DFT results

NaLi3(BF4)4 [P2/m]
functional: r²SCAN
mean atomic volume: 11 Å³/atom

Ba2CaLaSb3 [No. 158], temperature: 300
functional: Boltzmann equation in r2SCAN+rVV10
orientation-averaged phonon thermal conductivity at 300 K from r²SCAN Boltzmann transport calculations: 0.68 W m⁻¹ K⁻¹
smallest eigenvalue of the κ_L tensor at 300 K (r2SCAN-BTE): 0.55 W m⁻¹ K⁻¹
κ_ph anisotropy ratio (max/min, 300 K, r2SCAN-BTE): 1.71
average frequency-normalised phonon broadening at 300 K from r2SCAN including dispersion interactions: 2.1 %
off-diagonal share of the phonon thermal conductivity at 300 K (r2SCAN including dispersion interactions): 32 %